At the PBEsol on HSE06 geometries level, a Ca-on-Ga substitution paired with a Si-on-Ga substitution in gallium nitride (charge +1, spin 1/2, about C1 symmetry, nucleus: Ga with 4 N at 1.94 to 1.95 Å, 3.38 Å from the atom with the most spin) (remark: the isotropic part lacks core polarization) shows an isotropic ⁶⁹Ga hyperfine coupling a of -15.7 MHz and an axial ⁶⁹Ga hyperfine coupling b (A∥ = a + 2b) of 0.61 MHz.